| Compound | Space group | Case | Method | Mean distance to the nearest neighbour [Å] | Shortest distance from Si to its first shell of neighbours [Å] | Longest distance from Si to its first shell of neighbours [Å] |
|---|---|---|---|---|---|---|
| zinc silicon nitride (ZnSiN₂) | R3m | -1.5% biaxial strain parallel to (101̄0), zero out-of-plane strain | r²SCAN+D3(BJ) | 1.755 | 1.631 | 1.631 |